First-principles data

Formula; Symmetry; System; Functional; Remark; Result; expt.
corundum-type Ta₂Mg₄O₉; P3̄c1, #165; Mg vacancy, crystallographic site 4d, x/a = 1/3, y/b = 2/3, z/c = 0.02; r2SCAN with HSE06 band edges; -; emission bandwidth at 300 K for electron capture by a center of charge -1 0.75 eV; -
As₂Se₃ (arsenic(III) selenide); P2₁/m, #11; -; r2SCAN+rVV10; -; ΔHf -0.1 eV/atom; As2Se3 (monoclinic, P21/c): formation enthalpy -102.5 kJ/mol, or -0.2125 eV/atom (298.15 K)
ordered Cd₀.₇₅Zn₀.₂₅O; Pmn2₁, #31; (1 1 0)-oriented surface, ZnO termination above CdO, from the bulk band edges; HSE06; -; electron affinity χ 5.5 eV; -
Y₂Mo₃O₁₂ (yttrium molybdate); Pba2, #32; O vacancy; DD-RSH-CAM; further charges may be stable; "(+2/+1) thermodynamic transition level above the valence band edge 3.68 eV; (+2/+1) thermodynamic transition level below the conduction band edge 3.34 eV; (+1/0) thermodynamic transition level above the valence band edge 5.69 eV; donor ionization energy (+1/0) 1.33 eV"; -
c-boron phosphide; -; P-site O, under the most favorable growth conditions for the defect; r2SCAN with HSE06 band edges; -; "E_form at the VBM (q = +1) 3.89 eV; E_form at the VBM (q = 0) 4.38 eV; E_form at the VBM (q = -1) 6.23 eV"; -
ZnCdMg₃₀O₃₂; P4/mmm, #123; (1 0 0)-oriented surface, Mg₈O₈ termination above Mg₈O₈ and Mg₈O₈, from the bulk band edges; r²SCAN; -; ionization potential 4.7 eV; -
Sc₄SiSe₃; I4/mmm, #139; (1 0 1)-oriented surface, ScSe termination above ScSi and, on the other side, ScSe termination above ScSe and ScSi; r²SCAN; -; "γ_avg 0.88 J/m^2; half the trace of the mean surface stress tensor (tensile positive) 1.1 N/m"; -
Au₄CeSi₂; Cmmm, #65; (0 0 1)-oriented surface, half a plane of CeAu₂ termination above Au₂Si₂; r²SCAN; -; scalar surface stress ½ Tr f (positive if tensile) 2.5 N/m; -
B3 aluminum arsenide; -; H in an interstitial position neighboring Al-site Be; HSE06; Be_Al–H_i(-2) is lower with its parts further apart; binding energy for n-type limit, EF = Ec (positive if bound) -0.39 eV; -
ordered AgSn₀.₅Ge₀.₅S₂; Pmn2₁, #31; (1 2 0)-oriented surface, Sn termination above AgS₂ and S; r²SCAN; -; Δz of surface Sn (positive away from the slab center) -0.10 angstrom; -
Zr₂Sc₂O₇; C2/m, #12; (0 0 1)-oriented surface, half a plane of Sc termination above 2 O, from the bulk band edges; r²SCAN; -; electron affinity χ 1.8 eV; -
wurtzite AlN; P63mc; Zr on Al's site; HSE06; -; "(+1/0) thermodynamic transition level above the valence band edge 4.58 eV; donor ionization energy (+1/0) 1.02 eV; acceptor ionization energy (0/-1) 5.22 eV; (0/-1) thermodynamic transition level below the conduction band edge 0.38 eV"; -
antiperovskite Ca3SnO; Pm-3m; (210) surface, ending in half a plane of CaSn over Ca2O; r²SCAN; -; surface energy per unit area 1.1 J/m^2; -
PdZnF₆; R3̄, #148; Zn-site In, under the most favorable growth conditions for the defect; r2SCAN with HSE06 band edges; further charges may be stable; formation energy ΔEf with the Fermi level at the center of the bandgap 0.03 eV; -
HoCrB4; Pbam; (010) surface, ending in 2 B over Ho; r²SCAN; -; surface energy per unit area 3.1 J/m^2; -
SnZnBaS₄; Fdd2, #43; Sn vacancy, Wyck. 16b, frac. coords. 0.07 0.38 0.29; r2SCAN+rVV10 with HSE06 band edges; further charges may be stable; "unpaired electron number in the q = +2 state 0.00; unpaired electron number in the q = 0 state 0.00; unpaired electron number in the q = -2 state 0.00; unpaired electron number in the q = -3 state 1; unpaired electron number in the q = -4 state 0.00"; -
Lu3Ga5O12; Ia-3d; Lu vacancy, in the growth that favours it most; r2SCAN with HSE06 band edges; -; formation energy ΔEf with the Fermi level at the center of the bandgap 3.60 eV; -
beta-gallia; C2/m, #12; Ga-site Mg neighboring O-site C; HSE06; "C_O–Mg_Ga(+5) has rearranged away from the named sites; C_O–Mg_Ga(+5) may not be converged; the host may rearrange around C_O–Mg_Ga(+5)"; binding energy for EF = Ev + Eg/2 (positive if bound) 1.08 eV; -
PdGeSeS2; C2/m; self-trapped hole; r2SCAN+rVV10; no self-trapped carrier was found; self-trapping energy 0.00 eV; -
monoclinic aluminium niobate; C2/m, #12; neutral Al vacancy, Al-rich regime; r²SCAN; -; "unrelaxed defect formation energy 14.52 eV; net moment change 1 μB"; -
Sn₀.₅Ti₀.₅O₂; P4₂/mnm, #136; chemically disordered alloy; r²SCAN; -; ΔHf -2.6 eV/atom; -
CuC₄N₂H₄Cl₂; C2/m, #12; (1 0 0)-oriented surface, 2 H termination above Cl; r2SCAN+rVV10; -; Δz of surface H (positive away from the slab center) 0.07 angstrom; -
M-type lutetium tantalate; -; Ta-site Ti; r2SCAN with HSE06 band edges; -; "unpaired electron number in the q = +1 state 0.00; unpaired electron number in the q = 0 state 1; unpaired electron number in the q = -1 state 0.00; unpaired electron number in the q = -2 state 1"; -
Y₂Se₂S; Immm, #71; (1 0 1)-oriented surface, YSe termination above S; r2SCAN+rVV10; -; scalar surface stress ½ Tr f (positive if tensile) 0.9 N/m; -